DFT results

PBEsol, with HSE06's band energies run on LiAl3GeSb2 [Imm2], carriers: holes finished: weighted hole mobility μw,h = 150 cm²/(V s), hole transport lifetime τtr = 150 fs, magnitude of the Seebeck coefficient at a hole concentration of 10¹⁸ cm⁻³ in that model = 300 μV/K, valence-band DOS mass m*_DOS based on HSE06 band energies = 0.31 mₑ